DFT results

According to r²SCAN+rVV10, a film of rhombohedral Sb$_2$TeSe$_2$(0001) on orthorhombic GeS(001) has a work of separation of 0.234 J/m², a shortest distance across of 3.34 Å and an interface dipole of -0.221 eV.
At the DFT-r2SCAN level, tetragonal indium metal (In) [I4/mmm, No. 139] shows a formation energy of 0.00 eV per atom.
According to r²SCAN+rVV10, a film of cubic RbGeI$_3$(110) on cubic Ge(110) has a work of separation of 0.599 J/m², a shortest distance across of 2.66 Å and an interface dipole of 0.574 eV.
At the r²SCAN+rVV10 level, a film of cubic VTc(111) on monoclinic GdNbO$_4$(010) (remark: this method failed a lab check: work of separation) shows a work of separation of 1.69 J/m².
According to r²SCAN+rVV10 with HSE06 band edges, the tetragonal La$_2$BiO$_2$(101)/cubic InP(110) interface (remark: this method failed a lab check: a barrier's change between two metals on one substrate) has an electron barrier of 0.747 eV and a hole barrier of 0.634 eV.
At the r²SCAN+rVV10 level, a SnS/PtTe$_2$ heterobilayer shows a binding energy of 20.4 meV/Å², a spacing of 3.39 Å and an interface dipole of -0.133 eV.
According to r²SCAN+rVV10, the Al(111)–monolayer SnSe$_2$ interface (remark: the sheet didn't stay whole) has a unrelaxed work of separation of 4.01 J/m², a spacing of 2.00 Å, a work function of the contact of 4.13 eV and a change of vacuum level on adding the sheet of 1.49 eV.
At the r²SCAN+rVV10 level, a film of orthorhombic Sc$_2$S$_3$(111) on cubic BaS(100) shows a work of separation of 0.475 J/m², a shortest distance across of 2.50 Å and an interface dipole of 1.67 eV.
According to HSE06 with r²SCAN's spin-orbit shift, a phosphorene/PtSe$_2$ heterobilayer has a theoretical lower sheet's gap of 1.74 eV and a theoretical upper sheet's gap of 1.55 eV.
According to HSE06 with r²SCAN's spin-orbit shift, an In2Se3-tet/GaSe heterobilayer has a theoretical lower sheet's gap of 2.98 eV and a theoretical upper sheet's gap of 1.50 eV.
According to r²SCAN+rVV10, P-6m2 MoC(11-20) on P42/mnm MoO2(100), fit 3 has a work of separation of 4.62 J/m², a shortest distance across of 2.06 Å and a contact potential of -2.04 eV.
According to r²SCAN+rVV10 with HSE06 band edges, the cubic Pt(100)/tetragonal Ba$_3$In$_2$O$_6$(001) interface (remark: this method failed a lab check: a barrier's change between two metals on one substrate) has an electron barrier of 0.130 eV and a hole barrier of 1.99 eV.
According to r²SCAN with hybrid band edges, Sc$_{0.7}$Nb$_{0.3}$O$_{1.8}$ on top of 4H-SiC (remark: a learned potential made the glass) has a hole barrier of 2.31 eV.
According to r²SCAN+rVV10, a film of hexagonal Nb$_4$AlC$_3$(0001) on cubic Cu(110), coincidence cell 4 has a work of separation of 3.70 J/m², a shortest distance across of 2.44 Å and a contact potential of 0.0802 eV.
According to r²SCAN+rVV10 with HSE06 band edges, I-4 ZnGa2Te4(100) on I4mm Pb2ZrTiO6(110) [perovskite (100)] has a valence offset (film less substrate) of 0.121 eV.
According to r²SCAN+rVV10, a film of rhombohedral KSmS$_2$(10$\bar{1}$4) on monoclinic SrBiO$_3$(10$\bar{1}$) has a work of separation of 0.982 J/m², a shortest distance across of 1.68 Å and an interface dipole of 0.0925 eV.